Computed values

Task: estimate the r²SCAN result for the (010) surface of SnB4S7 in Pmn21 (ending in Sn over B2S2).
Answer: surface energy 0.35 J/m²

Task: estimate the r²SCAN result for a magnesium fluoride(100) slab in Pa-3, cubic (top layer F, then Mg).
Answer: surface energy 0.98 J/m²

Q: What does r²SCAN give for the (010) face of sinoite (disilicon dinitride oxide) (top layer 2 N, then 2 Si)?
A: The surface energy is 2.27 J/m².

Q: What does r²SCAN give for a ScSnO₂(10-11) slab in R-3m, rhombohedral (top layer a half layer of Sn, then O)?
A: The surface energy is 1.02 J/m².

Q: What does r²SCAN give for a LaPdAuGe₂(001) slab in P4/nmm, tetragonal (top layer a half layer of Au, then Ge)?
A: The surface energy is 1.15 J/m².

Task: estimate the r²SCAN result for a CaSc₂S₄(001) slab in Pnma, orthorhombic (top layer S, then CaS).
Answer: surface energy 0.76 J/m²

Q: What does r²SCAN give for a hcp nickel(10-10) slab in P6₃/mmc, hexagonal (top layer Ni, then Ni)?
A: The surface energy is 2.16 J/m².
As measured, Ni (Fm-3m) has a mean surface energy of 1.86 J/m².

Task: estimate the r²SCAN result for a Sr₂Hf₃O₈(31-1) slab in C2/m, monoclinic (top layer 2 O, then Hf).
Answer: surface energy 0.90 J/m²

Q: What does r²SCAN give for a CaCu₂O₃(100) slab in Pmmn, orthorhombic (top layer CaCu₂O₃, then CaCu₂O₃)?
A: The surface energy is 0.88 J/m².

Q: What does r²SCAN give for the (110) surface of CaO2 in C2/c (ending in CaO over 2 O)?
A: The surface energy is 1.52 J/m².

Q: What does r²SCAN give for an IrIn₃(001) slab in P4₂/mnm, tetragonal (top layer In, then IrIn)?
A: The surface energy is 0.90 J/m².

Q: What does r²SCAN give for the (111) surface of Ce3AlC in Pm-3m (ending in half a plane of C over Ce3Al)?
A: The surface energy is 1.17 J/m².